Crystal & Case & Theory & Remark & ⁷¹Ga NMR quadrupolar coupling parameter C_Q [MHz] & EFG tensor asymmetry \\
\hline
amorphous indium-gallium oxide (1:5 In:Ga) & Ga atom (neighbours O at 1.78, 1.85 and 1.95 Å; H at 1.53 Å; nearest metal Ga at 3.17 Å; 1.53 Å from the defect) at an O vacancy holding two H (charge 0; as two H on metals; the missing O was bonded to 1 In and 2 Ga; nearest metals Ga at 1.6 Å, Ga at 2.1 Å, In at 2.4 Å, Ga at 3.2 Å and Ga at 3.6 Å) & r2SCAN meta-GGA & such values missed their lab check; a learned potential made the glass; the sign means little, as η is near 1 & -27.5 & 0.94 \\